Relaxed structures from a DFT study of As on N's site at the threading edge (a-type) dislocation in AlN (P63mc)

They can include metastable forms and reference structures, such as a clean host or a free molecule. Learned potentials proposed many of the starting structures, and made any amorphous part.

The defect in the dipole's cell (Al340AsN339, charge +1, net moment 1 μB), relaxed in r2SCAN:
680
Lattice="26.4386 0 -0.0002 1.6211 26.9622 -0.0001 0 0 9.9566" pbc="T T T"
Al 20.817 18.898 0.028
As 20.66 21.35 1.681
N 8.973 9.046 1.819
N 20.758 18.921 1.823
N 18.939 0.167 1.904
N 22.224 0.165 1.904
N 15.618 0.328 1.902
N 25.535 0.291 1.899
N 2.413 0.456 1.897
N 12.296 0.537 1.901
N 5.722 0.613 1.898
N 9.005 0.66 1.901
N 20.584 2.809 1.897
N 23.826 2.841 1.897
N 17.339 2.874 1.899
N 0.668 2.959 1.896
N 14.042 3.043 1.899
N 3.984 3.127 1.897
N 7.341 3.315 1.901
N 10.69 3.272 1.9
N 19.018 5.499 1.893
N 22.196 5.476 1.891
N 25.388 5.534 1.893
N 15.816 5.605 1.897
N 2.181 5.668 1.897
N 12.539 5.815 1.903
N 5.482 5.886 1.906
N 8.994 6.233 1.931
N 20.659 8.176 1.883
N 23.723 8.189 1.882
N 17.614 8.255 1.883
N 26.774 8.293 1.882
N 14.62 8.425 1.88
N 3.331 8.484 1.877
N 11.74 8.702 1.857
N 6.196 8.772 1.853
N 19.201 10.931 1.876
N 22.183 10.882 1.875
N 25.166 10.956 1.874
N 1.672 11.142 1.875
N 16.255 11.094 1.878
N 13.354 11.332 1.872
N 4.575 11.387 1.868
N 7.477 11.616 1.855
N 10.47 11.595 1.856
N 20.7 13.597 1.868
N 23.652 13.613 1.866
N 17.775 13.758 1.875
N 26.571 13.805 1.872
N 3.043 14.038 1.873
N 14.873 13.992 1.878
N 5.975 14.235 1.868
N 11.957 14.212 1.871
N 8.969 14.295 1.867
N 22.168 16.248 1.851
N 19.265 16.391 1.867
N 25.052 16.451 1.866
N 1.516 16.7 1.874
N 16.38 16.652 1.883
N 4.463 16.882 1.874
N 13.454 16.863 1.879
N 7.459 16.975 1.874
N 10.47 16.969 1.875
N 23.499 19.077 1.85
N 17.942 19.284 1.891
N 26.355 19.351 1.871
N 2.883 19.523 1.877
N 15.021 19.51 1.884
N 5.912 19.632 1.879
N 12.015 19.632 1.883
N 8.967 19.671 1.881
N 24.315 21.896 1.892
N 16.906 22.069 1.912
N 27.506 22.094 1.89
N 4.239 22.234 1.888
N 13.714 22.247 1.895
N 7.402 22.318 1.888
N 10.557 22.324 1.89
N 22.22 24.436 1.927
N 18.834 24.559 1.924
N 25.606 24.586 1.903
N 2.481 24.761 1.896
N 15.488 24.787 1.901
N 5.75 24.904 1.894
N 12.221 24.937 1.898
N 8.989 24.974 1.895
Al 18.952 1.991 2.477
Al 22.213 1.978 2.477
Al 15.657 2.141 2.475
Al 25.494 2.086 2.477
Al 2.36 2.245 2.477
Al 12.329 2.347 2.477
Al 5.689 2.415 2.477
Al 9.006 2.475 2.476
Al 20.602 4.613 2.478
Al 23.805 4.641 2.478
Al 17.394 4.68 2.478
Al 0.595 4.75 2.478
Al 14.139 4.84 2.48
Al 3.872 4.912 2.481
Al 7.244 5.11 2.496
Al 10.798 5.062 2.502
Al 19.109 7.298 2.48
Al 22.194 7.274 2.479
Al 25.283 7.329 2.48
Al 16.051 7.401 2.482
Al 1.909 7.457 2.482
Al 4.897 7.646 2.484
Al 13.053 7.585 2.484
Al 7.699 7.947 2.496
Al 10.211 7.892 2.487
Al 17.679 10.049 2.48
Al 20.679 9.966 2.479
Al 23.697 9.979 2.478
Al 26.696 10.087 2.478
Al 14.725 10.222 2.478
Al 3.207 10.279 2.476
Al 6.102 10.54 2.473
Al 11.823 10.481 2.473
Al 8.967 10.744 2.471
Al 19.197 12.709 2.478
Al 22.182 12.658 2.475
Al 25.163 12.738 2.475
Al 1.658 12.935 2.474
Al 16.256 12.884 2.478
Al 13.347 13.12 2.476
Al 4.568 13.17 2.474
Al 10.442 13.344 2.477
Al 7.485 13.363 2.476
Al 20.686 15.356 2.475
Al 23.665 15.375 2.472
Al 17.752 15.532 2.479
Al 26.577 15.591 2.473
Al 3.045 15.827 2.474
Al 14.852 15.779 2.48
Al 5.984 16.006 2.476
Al 11.931 15.984 2.479
Al 8.961 16.062 2.477
Al 22.171 17.981 2.472
Al 19.273 18.145 2.485
Al 25.013 18.228 2.466
Al 16.408 18.434 2.484
Al 1.456 18.491 2.474
Al 13.478 18.645 2.481
Al 4.428 18.664 2.475
Al 10.477 18.748 2.478
Al 7.448 18.753 2.476
Al 22.989 20.741 2.534
Al 18.318 20.99 2.533
Al 26.004 21.114 2.467
Al 2.701 21.3 2.471
Al 15.228 21.285 2.471
Al 5.842 21.414 2.473
Al 12.104 21.414 2.476
Al 8.977 21.454 2.474
Al 24.004 23.67 2.476
Al 20.503 23.756 2.525
Al 17.078 23.867 2.475
Al 27.324 23.87 2.473
Al 4.153 24.018 2.473
Al 13.807 24.037 2.476
Al 7.382 24.106 2.474
Al 10.589 24.114 2.475
Al 22.214 26.282 2.476
Al 18.862 26.406 2.468
Al 25.538 26.38 2.477
Al 2.417 26.546 2.476
Al 15.531 26.593 2.475
Al 5.719 26.696 2.474
Al 12.243 26.739 2.475
Al 8.989 26.773 2.475
N 7.673 7.843 4.343
N 10.246 7.81 4.342
N 8.965 10.713 4.327
N 7.492 13.343 4.35
N 23.677 15.349 4.35
N 22.174 17.92 4.321
N 25.014 18.198 4.341
N 18.95 2.001 4.39
N 22.207 1.987 4.388
N 25.491 2.108 4.386
N 15.655 2.166 4.386
N 2.359 2.272 4.386
N 5.692 2.44 4.391
N 12.326 2.372 4.391
N 9.007 2.496 4.391
N 20.602 4.622 4.382
N 17.399 4.69 4.383
N 23.801 4.651 4.381
N 0.589 4.767 4.381
N 3.865 4.933 4.386
N 14.143 4.859 4.386
N 7.252 5.136 4.394
N 10.78 5.097 4.391
N 19.114 7.295 4.372
N 22.194 7.273 4.372
N 25.277 7.327 4.371
N 1.892 7.448 4.368
N 16.065 7.392 4.37
N 4.864 7.618 4.362
N 13.084 7.562 4.363
N 17.674 10.036 4.368
N 20.676 9.958 4.367
N 23.698 9.97 4.366
N 26.7 10.072 4.365
N 14.72 10.204 4.366
N 3.212 10.258 4.363
N 6.106 10.508 4.351
N 11.819 10.455 4.355
N 22.181 12.646 4.361
N 19.185 12.696 4.363
N 25.175 12.719 4.36
N 1.673 12.913 4.362
N 16.243 12.869 4.367
N 4.582 13.148 4.359
N 13.335 13.101 4.364
N 10.434 13.324 4.351
N 20.675 15.336 4.354
N 17.746 15.528 4.366
N 26.591 15.568 4.358
N 3.057 15.808 4.363
N 14.848 15.769 4.369
N 5.993 15.992 4.36
N 11.926 15.97 4.363
N 8.962 16.05 4.36
N 19.307 18.157 4.354
N 16.445 18.442 4.373
N 1.454 18.475 4.366
N 13.491 18.637 4.374
N 4.429 18.656 4.367
N 7.451 18.749 4.368
N 10.482 18.742 4.37
N 22.889 20.718 4.394
N 25.967 21.114 4.384
N 2.687 21.305 4.38
N 15.256 21.29 4.379
N 5.839 21.421 4.377
N 12.116 21.417 4.38
N 8.98 21.46 4.377
N 23.968 23.683 4.399
N 17.073 23.893 4.389
N 27.309 23.889 4.389
N 4.148 24.037 4.384
N 13.812 24.05 4.388
N 7.384 24.122 4.383
N 10.594 24.127 4.384
N 22.19 26.262 4.398
N 18.857 26.428 4.379
N 25.528 26.4 4.392
N 2.413 26.573 4.387
N 15.53 26.62 4.39
N 5.72 26.721 4.387
N 8.992 26.793 4.387
N 12.244 26.758 4.388
N 18.447 21.088 4.466
N 20.43 23.629 4.459
Al 12.544 5.827 4.941
Al 5.464 5.895 4.938
Al 8.976 6.294 4.862
Al 8.971 8.987 4.941
Al 23.491 19.038 4.944
Al 18.934 0.202 4.968
Al 22.226 0.187 4.965
Al 25.539 0.32 4.966
Al 15.601 0.379 4.965
Al 2.414 0.485 4.965
Al 5.721 0.637 4.963
Al 12.284 0.571 4.964
Al 9 0.682 4.962
Al 20.587 2.833 4.965
Al 17.337 2.903 4.963
Al 23.83 2.864 4.964
Al 0.669 2.986 4.963
Al 14.035 3.078 4.96
Al 3.982 3.154 4.961
Al 7.338 3.34 4.955
Al 10.684 3.306 4.954
Al 19.023 5.512 4.962
Al 22.198 5.489 4.963
Al 25.385 5.547 4.961
Al 15.823 5.619 4.958
Al 2.17 5.681 4.956
Al 17.616 8.249 4.966
Al 20.66 8.174 4.965
Al 23.723 8.187 4.964
Al 26.772 8.287 4.964
Al 14.625 8.411 4.965
Al 3.324 8.469 4.964
Al 6.2 8.733 4.956
Al 11.736 8.67 4.955
Al 19.194 10.916 4.968
Al 22.185 10.87 4.967
Al 25.175 10.941 4.966
Al 1.683 11.122 4.963
Al 16.245 11.076 4.967
Al 13.34 11.309 4.964
Al 4.588 11.363 4.962
Al 7.486 11.586 4.96
Al 10.454 11.564 4.96
Al 20.695 13.573 4.97
Al 23.664 13.589 4.967
Al 17.762 13.737 4.971
Al 26.589 13.781 4.963
Al 3.06 14.015 4.963
Al 14.854 13.969 4.968
Al 5.988 14.214 4.963
Al 11.939 14.188 4.965
Al 8.966 14.277 4.962
Al 22.179 16.199 4.971
Al 19.267 16.363 4.979
Al 25.068 16.424 4.96
Al 16.37 16.634 4.974
Al 1.529 16.676 4.963
Al 13.441 16.841 4.971
Al 4.473 16.865 4.965
Al 7.461 16.962 4.965
Al 10.463 16.955 4.967
Al 17.99 19.267 4.998
Al 26.34 19.325 4.965
Al 2.879 19.511 4.968
Al 15.032 19.493 4.98
Al 5.911 19.627 4.968
Al 12.016 19.622 4.972
Al 8.967 19.666 4.968
Al 24.255 21.871 4.957
Al 16.851 22.113 4.981
Al 27.489 22.097 4.964
Al 4.234 22.243 4.967
Al 7.4 22.326 4.967
Al 10.555 22.331 4.968
Al 13.707 22.254 4.97
Al 22.249 24.439 4.977
Al 25.606 24.605 4.971
Al 18.747 24.657 4.968
Al 2.48 24.785 4.968
Al 15.46 24.828 4.972
Al 5.75 24.924 4.966
Al 8.987 24.991 4.966
Al 12.211 24.957 4.967
Al 20.831 18.841 5.056
Al 19.96 21.981 5.24
N 11.74 8.704 6.835
N 6.196 8.772 6.832
N 8.973 9.046 6.798
N 4.576 11.387 6.847
N 7.478 11.616 6.833
N 10.47 11.595 6.835
N 20.7 13.601 6.847
N 23.653 13.612 6.845
N 26.575 13.798 6.849
N 5.976 14.235 6.846
N 11.958 14.212 6.849
N 8.97 14.295 6.845
N 22.171 16.247 6.832
N 25.064 16.433 6.842
N 23.541 19.003 6.802
N 20.813 19.069 6.824
N 18.931 0.167 6.887
N 22.217 0.157 6.881
N 25.532 0.287 6.878
N 15.604 0.353 6.879
N 2.412 0.455 6.875
N 12.29 0.545 6.879
N 5.721 0.613 6.877
N 9.003 0.661 6.878
N 20.584 2.809 6.875
N 23.825 2.838 6.875
N 17.339 2.877 6.878
N 0.667 2.958 6.875
N 3.983 3.126 6.876
N 14.037 3.051 6.877
N 7.34 3.315 6.879
N 10.687 3.276 6.879
N 19.018 5.5 6.871
N 22.196 5.476 6.87
N 25.387 5.533 6.871
N 15.816 5.607 6.876
N 2.181 5.667 6.875
N 12.537 5.819 6.882
N 5.482 5.886 6.884
N 8.995 6.233 6.909
N 20.659 8.177 6.861
N 23.722 8.189 6.861
N 17.614 8.257 6.862
N 26.774 8.292 6.86
N 14.621 8.427 6.858
N 3.331 8.483 6.856
N 19.201 10.934 6.855
N 22.183 10.883 6.853
N 25.166 10.955 6.853
N 1.673 11.14 6.853
N 16.257 11.098 6.857
N 13.355 11.334 6.85
N 17.78 13.77 6.855
N 3.044 14.037 6.851
N 14.874 13.996 6.856
N 19.278 16.422 6.853
N 1.519 16.698 6.853
N 16.384 16.662 6.86
N 4.465 16.882 6.852
N 13.456 16.863 6.858
N 7.46 16.975 6.852
N 10.471 16.969 6.854
N 17.956 19.303 6.853
N 26.36 19.345 6.853
N 2.887 19.523 6.855
N 15.027 19.515 6.867
N 5.914 19.633 6.857
N 12.016 19.632 6.861
N 8.968 19.671 6.859
N 24.303 21.887 6.86
N 16.828 22.11 6.861
N 27.506 22.094 6.865
N 4.239 22.235 6.866
N 7.401 22.318 6.866
N 10.553 22.325 6.868
N 13.699 22.25 6.87
N 22.204 24.412 6.887
N 18.756 24.645 6.863
N 25.597 24.576 6.884
N 2.479 24.76 6.874
N 15.468 24.806 6.881
N 5.75 24.904 6.872
N 12.215 24.94 6.876
N 8.987 24.974 6.873
N 19.969 21.971 7.115
Al 8.967 10.744 7.449
Al 22.149 17.992 7.434
Al 19.334 18.215 7.442
Al 18.269 21.054 7.414
Al 26.02 21.109 7.45
Al 2.703 21.3 7.449
Al 20.412 23.805 7.411
Al 18.952 1.992 7.456
Al 22.21 1.974 7.455
Al 25.492 2.083 7.456
Al 2.36 2.245 7.455
Al 15.651 2.154 7.457
Al 5.689 2.415 7.455
Al 12.326 2.353 7.456
Al 9.005 2.476 7.455
Al 20.602 4.613 7.456
Al 23.804 4.639 7.456
Al 0.595 4.749 7.457
Al 17.395 4.682 7.457
Al 14.136 4.845 7.459
Al 3.871 4.912 7.459
Al 7.243 5.11 7.474
Al 10.795 5.065 7.481
Al 19.11 7.298 7.459
Al 22.194 7.274 7.457
Al 25.283 7.329 7.458
Al 16.051 7.403 7.461
Al 1.909 7.456 7.46
Al 4.898 7.645 7.462
Al 13.053 7.588 7.462
Al 7.7 7.947 7.474
Al 10.211 7.893 7.465
Al 20.679 9.967 7.457
Al 23.696 9.979 7.456
Al 17.679 10.051 7.458
Al 26.696 10.086 7.456
Al 14.726 10.225 7.456
Al 3.208 10.277 7.455
Al 6.103 10.539 7.452
Al 11.824 10.483 7.451
Al 19.198 12.713 7.457
Al 22.182 12.659 7.454
Al 25.164 12.736 7.453
Al 1.66 12.931 7.452
Al 16.26 12.89 7.456
Al 13.35 13.122 7.454
Al 4.569 13.169 7.452
Al 10.443 13.345 7.455
Al 7.485 13.363 7.454
Al 20.687 15.362 7.455
Al 23.666 15.374 7.452
Al 17.764 15.553 7.458
Al 26.584 15.581 7.451
Al 3.048 15.826 7.452
Al 14.858 15.784 7.458
Al 5.985 16.006 7.454
Al 11.933 15.984 7.457
Al 8.962 16.062 7.456
Al 25.038 18.195 7.455
Al 16.427 18.445 7.467
Al 1.465 18.489 7.452
Al 13.482 18.646 7.459
Al 4.43 18.664 7.453
Al 10.478 18.747 7.456
Al 7.449 18.753 7.454
Al 23.104 20.628 7.482
Al 15.209 21.295 7.462
Al 5.842 21.415 7.451
Al 12.098 21.414 7.455
Al 8.975 21.454 7.453
Al 23.986 23.661 7.461
Al 17.055 23.892 7.457
Al 27.322 23.869 7.452
Al 4.152 24.018 7.451
Al 13.799 24.041 7.455
Al 7.382 24.106 7.452
Al 10.587 24.115 7.454
Al 22.206 26.268 7.457
Al 18.838 26.433 7.461
Al 25.534 26.375 7.456
Al 2.416 26.545 7.454
Al 15.523 26.607 7.455
Al 5.718 26.696 7.453
Al 12.24 26.742 7.454
Al 8.988 26.773 7.453
Al 20.059 21.893 9.218
N 25.277 7.328 9.349
N 1.892 7.448 9.346
N 16.065 7.392 9.349
N 4.864 7.618 9.34
N 13.084 7.562 9.341
N 7.673 7.843 9.322
N 10.246 7.81 9.32
N 17.674 10.036 9.346
N 20.676 9.958 9.345
N 23.697 9.971 9.344
N 26.7 10.072 9.343
N 14.72 10.204 9.344
N 3.212 10.258 9.342
N 6.106 10.508 9.33
N 11.819 10.455 9.333
N 8.965 10.713 9.306
N 22.18 12.648 9.339
N 19.186 12.698 9.341
N 25.174 12.721 9.338
N 1.673 12.914 9.341
N 16.244 12.87 9.345
N 4.582 13.148 9.338
N 13.335 13.101 9.342
N 7.492 13.343 9.328
N 10.434 13.324 9.33
N 20.674 15.342 9.333
N 23.673 15.355 9.33
N 17.747 15.533 9.343
N 26.59 15.568 9.338
N 3.057 15.808 9.341
N 14.848 15.768 9.347
N 5.992 15.992 9.338
N 11.926 15.97 9.342
N 8.962 16.05 9.338
N 22.164 17.938 9.296
N 19.3 18.177 9.318
N 25.011 18.197 9.333
N 1.455 18.475 9.343
N 4.429 18.656 9.346
N 7.45 18.749 9.346
N 10.481 18.742 9.348
N 22.938 20.707 9.28
N 18.338 21.063 9.297
N 20.438 23.739 9.319
N 18.95 2.002 9.367
N 22.209 1.988 9.366
N 25.491 2.108 9.364
N 15.655 2.164 9.369
N 2.359 2.272 9.364
N 5.692 2.44 9.369
N 12.326 2.371 9.371
N 9.007 2.496 9.37
N 20.602 4.622 9.36
N 17.398 4.69 9.362
N 23.802 4.652 9.359
N 0.589 4.767 9.36
N 3.865 4.933 9.364
N 14.143 4.858 9.365
N 7.252 5.136 9.373
N 10.78 5.097 9.37
N 19.114 7.295 9.351
N 22.193 7.273 9.35
N 16.44 18.44 9.356
N 13.488 18.636 9.351
N 25.975 21.118 9.361
N 2.688 21.305 9.358
N 15.249 21.297 9.374
N 5.84 21.421 9.356
N 12.113 21.418 9.36
N 8.98 21.46 9.356
N 23.957 23.684 9.381
N 17.089 23.889 9.381
N 27.308 23.889 9.367
N 4.148 24.037 9.362
N 7.384 24.122 9.361
N 10.594 24.128 9.363
N 13.814 24.051 9.368
N 22.197 26.27 9.377
N 18.853 26.42 9.381
N 25.528 26.401 9.368
N 2.413 26.574 9.365
N 15.53 26.618 9.371
N 5.72 26.721 9.365
N 8.992 26.793 9.365
N 12.244 26.759 9.367
Al 8.976 6.294 9.84
Al 18.936 0.201 9.941
Al 22.226 0.188 9.943
Al 25.539 0.32 9.944
Al 15.605 0.371 9.945
Al 2.414 0.485 9.944
Al 5.721 0.637 9.941
Al 12.286 0.569 9.943
Al 9 0.682 9.941
Al 20.587 2.832 9.942
Al 17.337 2.902 9.941
Al 23.83 2.864 9.941
Al 0.669 2.986 9.941
Al 14.036 3.075 9.939
Al 3.982 3.154 9.939
Al 7.338 3.34 9.933
Al 10.684 3.305 9.933
Al 19.022 5.512 9.94
Al 22.198 5.489 9.941
Al 25.385 5.547 9.939
Al 15.823 5.618 9.936
Al 2.17 5.681 9.934
Al 12.545 5.827 9.919
Al 5.464 5.895 9.917
Al 17.616 8.249 9.944
Al 20.66 8.175 9.944
Al 23.723 8.188 9.943
Al 26.772 8.288 9.942
Al 14.625 8.411 9.943
Al 3.324 8.469 9.942
Al 6.2 8.733 9.934
Al 11.736 8.67 9.934
Al 8.971 8.987 9.92
Al 19.195 10.917 9.946
Al 22.185 10.871 9.945
Al 25.174 10.942 9.944
Al 1.683 11.123 9.942
Al 16.245 11.076 9.945
Al 13.34 11.309 9.942
Al 4.588 11.363 9.94
Al 7.486 11.586 9.938
Al 10.454 11.564 9.938
Al 20.695 13.578 9.947
Al 23.662 13.593 9.944
Al 17.763 13.741 9.946
Al 26.588 13.781 9.942
Al 3.06 14.015 9.941
Al 14.854 13.969 9.945
Al 5.988 14.214 9.941
Al 11.939 14.188 9.943
Al 8.966 14.277 9.941
Al 22.174 16.215 9.944
Al 19.267 16.38 9.944
Al 25.067 16.424 9.943
Al 1.529 16.676 9.942
Al 13.441 16.841 9.949
Al 4.473 16.865 9.944
Al 7.461 16.962 9.944
Al 10.463 16.955 9.945
Al 23.487 19.048 9.932
Al 26.342 19.328 9.944
Al 2.878 19.511 9.947
Al 5.911 19.627 9.946
Al 12.015 19.622 9.949
Al 8.966 19.666 9.947
Al 24.254 21.871 9.936
Al 27.492 22.099 9.947
Al 4.234 22.243 9.946
Al 7.4 22.326 9.945
Al 10.554 22.331 9.947
Al 22.212 24.439 9.942
Al 25.602 24.606 9.947
Al 2.48 24.785 9.946
Al 15.471 24.821 9.947
Al 5.75 24.924 9.944
Al 8.987 24.991 9.944
Al 12.213 24.957 9.945
Al 16.37 16.635 9.951
Al 17.98 19.297 9.954
Al 15.028 19.495 9.954
Al 16.885 22.093 9.952
Al 13.707 22.255 9.951
Al 18.802 24.617 9.954
